1. Co3Ni2Cu [P-3m1]: LAK (remark: doubtful: it includes the strain energy of another functional's geometry) E_form 0.0 eV per atom
2. WTa [Ama2, #40]: DFT (r2SCAN) E_form 0.1 eV per atom